Formula	System	Theory	Remark	QCC C_Q for Zn-67 [MHz]
amorphous InGaZnO4 of low density (5.24 g/cm³)	Zn atom (bonded to 4 O; 3.56 Å from the defect) at interstitial H (charge +1; as a hydroxyl; nearest metals In at 2.6 Å, Zn at 2.6 Å, Ga at 2.7 Å, In at 2.8 Å and Zn at 2.8 Å)	LAK on r2SCAN geometries	such values missed their lab check; a learned potential made the glass	27.2